When Zr on the Al site in monoclinic GaAl₂As₃ [Cc, #9] is calculated with the study of a defect in HSE06 (with r2SCAN's lattice and size correction), the HSE06 depth of the defect's deepest level from the nearer band edge is 0.74 eV and the HSE06 depth of the Zr donor level below the CBM is 0.74 eV.